{"formula": "hexagonal ThCo3Ni2 intermetallic", "sg": "P6/mmm", "xc": "r²SCAN+rVV10", "net magnetization [μB/atom]": 0.00}
{"formula": "rhombohedral barium titanium rhenium oxide (Ba2TiReO6)", "sg": "R-3m", "xc": "r²SCAN+U", "formation energy with respect to competing phases [meV atom⁻¹]": 9}
{"formula": "monoclinic cesium oxide (Cs2O)", "sg": "P21/c", "xc": "DFT-HSE06", "calculated E_g [eV]": 2.32, "experimental value": "Cs2O (R-3m): band gap 2.0 eV (n-type)"}
{"formula": "HfZrO2F4", "sg": "C2", "xc": "DFT-r2SCAN", "volume per atom [Å3/atom]": 12.9}